AlGaN:Si (Al content 90%, Si concentration 10^17.6 cm⁻³, T_growth = 1300 °C, Δμ(N) = −1.1 eV) by HSE (32% exact exchange) defect energies with charge neutrality -> common logarithm of the number of conduction electrons per cubic centimetre 17.01, log10 of the concentration of fixed negative charges in cm⁻³ 17.16, donor chemical potential relative to saturation -0.0723 eV